DFT results

crystal & symmetry & observed & theory & formation energy per atom [eV atom⁻¹] \\
\hline
lithium trihydrogen selenite & Pc & formation enthalpy = -1371.7 kJ/mol (single crystal, 298.15 K, solution calorimetry) & r2SCANh & -1.09 \\
caesium antimony bromide & P$\bar{3}$m1 & - & vdW-DF3-opt2 & -1.22 \\